β-Si$_3$N$_4$(0001) with 4.0 HF/nm² adsorbed on a surface initially bearing 6.0 F/nm² and 6.0 NH/nm², removal of one surface atom as NH3(g), 1.50 nm² cell / rev-vdW-DF2//r2SCAN+rVV10 (remark: not checked against measurements; a rebuilt layer, which a real surface needn't reach; an upper bound) / removal energy of the most easily removed site found, with surface species providing any ligands 1.12 eV
clean Cu(110) surface after uptake of 2.8 Cl atoms/nm², removal of one surface atom as Cu(g), 0.72 nm² cell / RPBE//r2SCAN+rVV10 (remark: not checked against measurements; an upper bound) / removal energy of the most easily removed site found, with surface species providing any ligands 3.29 eV
Si(100)-(2×1), with one H on each dimer atom, after replacing 1.7 H per nm² by F, removal of one surface atom as SiF2(g), 1.18 nm² cell / HSE06//r2SCAN+rVV10 (remark: not checked against measurements; an upper bound) / removal energy of the most easily removed site found, with surface species providing any ligands 5.38 eV
initially bare W(110), after adsorbing 21.2 O per nm², removal of one surface atom as WO2(g), 0.85 nm² cell / RPBE//r2SCAN+rVV10 (remark: not checked against measurements; a rebuilt layer, which a real surface needn't reach; an upper bound; this coverage is unstable against its neighbours, or a lower structure was missed) / removal energy of the most easily removed site found, with surface species providing any ligands 4.31 eV
clean (101) surface of anatase TiO$_2$ with 1.7 O nm⁻² exchanged for Br at a ratio of 2 Br per O, removal of one surface atom as TiBr4(g), 1.16 nm² cell / rev-vdW-DF2//r2SCAN+rVV10 (remark: not checked against measurements; an upper bound) / removal energy of the most easily removed site found, with surface species providing any ligands 5.97 eV
initially clean InP(110) with 4.1 adsorbed HCl molecules per nm², removal of one surface atom as PCl3(g), 1.47 nm² cell / RPBE//r2SCAN+rVV10 (remark: not checked against measurements; an upper bound) / removal energy of the most easily removed site found, with surface species providing any ligands 3.82 eV
rearranged OH-terminated amorphous SiO$_2$ after adsorption of 4.1 HF/nm², removal of one surface atom as SiF4(g), 1.45 nm² cell / rev-vdW-DF2//r2SCAN+rVV10 (remark: not checked against measurements; a rebuilt layer, which a real surface needn't reach; an upper bound; one patch of a glass that a learned potential made) / removal energy of the most easily removed site found, with surface species providing any ligands 4.13 eV
rearranged form of fluorinated β-Ga2O3(010), with terminal F and bridging F, after replacing 2.2 O per nm² by 2 F each, removal of one surface atom as GaF3(g), 1.37 nm² cell / r2SCAN+rVV10 (remark: not checked against measurements; a rebuilt layer, which a real surface needn't reach; an upper bound) / removal energy of the most easily removed site found, with surface species providing any ligands 3.81 eV
N-adsorbed Ge(100) (θ = 9.4 N/nm², clean starting surface: p(2×2), buckled dimers), removal of one surface atom as Ge(g), 1.28 nm² cell / rev-vdW-DF2//r2SCAN+rVV10 (remark: not checked against measurements; a rebuilt layer, which a real surface needn't reach; an upper bound) / removal energy of the most easily removed site found, with surface species providing any ligands 4.85 eV
initially clean MgO(100) with 5.7 nm⁻² of O replaced, each by 2 F, removal of one surface atom as MgF2(g), 1.41 nm² cell / RPBE//r2SCAN+rVV10 (remark: not checked against measurements; a rebuilt layer, which a real surface needn't reach; an upper bound) / removal energy of the most easily removed site found, with surface species providing any ligands 4.00 eV
clean Ru(0001) surface after uptake of 23.8 F atoms/nm², removal of one surface atom as RuF2(g), 0.76 nm² cell / RPBE//r2SCAN+rVV10 (remark: not checked against measurements; a rebuilt layer, which a real surface needn't reach; an upper bound) / removal energy of the most easily removed site found, with surface species providing any ligands 2.80 eV
initially adsorbate-free monoclinic HfO$_2$(001) (restructured, HF uptake of 5.7 molecules nm⁻²), removal of one surface atom as H2O(g), 1.05 nm² cell / rev-vdW-DF2//r2SCAN+rVV10 (remark: not checked against measurements; a rebuilt layer, which a real surface needn't reach; an upper bound) / removal energy of the most easily removed site found, with surface species providing any ligands 1.48 eV
AlN(0001) with every outermost Al singly capped (NH$_2$:NH$_3$ = 3:1), following NH$_2$ → F ligand exchange at 9.0 nm⁻², removal of one surface atom as AlF3(g), 1.00 nm² cell / r2SCAN+rVV10 (remark: not checked against measurements; an upper bound; the polar slab has an unscreened field) / removal energy of the most easily removed site found, with surface species providing any ligands 7.89 eV
initially bare Si0.5Ge0.5(100), with buckled dimers (p(2×2)), after adsorbing 1.6 HF per nm², removal of one surface atom as SiF(g), 1.23 nm² cell / r2SCAN+rVV10 (remark: not checked against measurements; an upper bound; one random arrangement of the alloy) / removal energy of the most easily removed site found, with surface species providing any ligands 4.87 eV
initially bare wurtzite ZnO(10-10), after replacing 4.5 O per nm² by 2 F each, removal of one surface atom as ZnF2(g), 1.34 nm² cell / rev-vdW-DF2//r2SCAN+rVV10 (remark: not checked against measurements; an upper bound) / removal energy of the most easily removed site found, with surface species providing any ligands 3.07 eV
O/RuAl(110) with 12.0 O atoms nm⁻² adsorbed on the originally clean surface, removal of one surface atom as Ru(g), 1.00 nm² cell / rev-vdW-DF2//r2SCAN+rVV10 (remark: not checked against measurements; a rebuilt layer, which a real surface needn't reach; an upper bound; r2SCAN+rVV10's magnetism here may be an artefact; this coverage is unstable against its neighbours, or a lower structure was missed) / removal energy of the most easily removed site found, with surface species providing any ligands 7.58 eV
initially bare amorphous InGaZnO4, after adsorbing 1.7 HF per nm², removal of one surface atom as H2O(g), 1.16 nm² cell / r2SCAN+rVV10 (remark: not checked against measurements; a rebuilt layer, which a real surface needn't reach; an upper bound; one patch of a glass that a learned potential made) / removal energy of the most easily removed site found, with surface species providing any ligands 2.86 eV
clean Pt(110) surface after uptake of 6.9 Cl atoms/nm², removal of one surface atom as PtCl2(g), 0.87 nm² cell / r2SCAN+rVV10 (remark: not checked against measurements; an upper bound; its electronic state is in doubt) / removal energy of the most easily removed site found, with surface species providing any ligands 4.11 eV
initially bare TiN(111), ending in Ti, after replacing 6.5 N per nm² by 3 Cl each, removal of one surface atom as TiCl(g), 0.93 nm² cell / RPBE//r2SCAN+rVV10 (remark: not checked against measurements; a rebuilt layer, which a real surface needn't reach; an upper bound; r2SCAN+rVV10's magnetism here may be an artefact; the slab may be too thin) / removal energy of the most easily removed site found, with surface species providing any ligands 3.75 eV
clean Al(110) surface after uptake of 6.7 I atoms/nm², removal of one surface atom as AlI3(g), 0.90 nm² cell / RPBE//r2SCAN+rVV10 (remark: not checked against measurements; an upper bound) / removal energy of the most easily removed site found, with surface species providing any ligands -0.17 eV
clean Mo(110) surface after uptake of 14.3 Br atoms/nm², removal of one surface atom as MoBr5(g), 0.84 nm² cell / r2SCAN+rVV10 (remark: not checked against measurements; a rebuilt layer, which a real surface needn't reach; an upper bound) / removal energy of the most easily removed site found, with surface species providing any ligands -0.20 eV
MoS$_2$ nanosheet one layer thick, carrying 2.9 O adatoms per square nanometre, removal of one surface atom as SO(g), 1.40 nm² cell / rev-vdW-DF2//r2SCAN+rVV10 (remark: not checked against measurements; an upper bound; this coverage is unstable against its neighbours, or a lower structure was missed) / removal energy of the most easily removed site found, with surface species providing any ligands 3.56 eV
clean Ir(111) surface after uptake of 7.9 F atoms/nm², removal of one surface atom as IrF6(g), 0.76 nm² cell / RPBE//r2SCAN+rVV10 (remark: not checked against measurements; an upper bound) / removal energy of the most easily removed site found, with surface species providing any ligands 3.87 eV
originally adsorbate-free (111) facet of bixbyite Y$_2$O$_3$ after an uptake of 4.6 HCl per nm², removal of one surface atom as H2O(g), 1.94 nm² cell / RPBE//r2SCAN+rVV10 (remark: not checked against measurements; a rebuilt layer, which a real surface needn't reach; an upper bound) / removal energy of the most easily removed site found, with surface species providing any ligands 0.80 eV
bixbyite In$_2$O$_3$(111) with 3.4 bridging OH nm⁻², after Cl substitution of 3.4 OH nm⁻², removal of one surface atom as InCl3(g), 1.78 nm² cell / RPBE//r2SCAN+rVV10 (remark: not checked against measurements; an upper bound) / removal energy of the most easily removed site found, with surface species providing any ligands 3.25 eV
4H-SiC(0001), with one H on each top Si atom, after adsorbing 6.1 HCl per nm², removal of one surface atom as SiCl4(g), 0.98 nm² cell / r2SCAN+rVV10 (remark: not checked against measurements; a rebuilt layer, which a real surface needn't reach; an upper bound; on the hexagonally stacked one of this polytype's two terraces) / removal energy of the most easily removed site found, with surface species providing any ligands 1.48 eV
I/NiAl(110) with 4.3 I atoms nm⁻² adsorbed on the originally clean surface, removal of one surface atom as Ni(g), 0.92 nm² cell / RPBE//r2SCAN+rVV10 (remark: not checked against measurements; an upper bound) / removal energy of the most easily removed site found, with surface species providing any ligands 4.93 eV
hydroxylated monoclinic ZrO2(-111), with 4.5 bridging OH per nm², after replacing 4.5 OH per nm² by Cl, removal of one surface atom as ZrCl4(g), 1.33 nm² cell / HSE06//r2SCAN+rVV10 (remark: not checked against measurements; an upper bound) / removal energy of the most easily removed site found, with surface species providing any ligands 7.00 eV
initially bare Pd(110), after adsorbing 14.0 Cl per nm², removal of one surface atom as Pd(g), 0.86 nm² cell / RPBE//r2SCAN+rVV10 (remark: not checked against measurements; a rebuilt layer, which a real surface needn't reach; an upper bound; its electronic state is in doubt; r2SCAN+rVV10's magnetism here may be an artefact) / removal energy of the most easily removed site found, with surface species providing any ligands 3.53 eV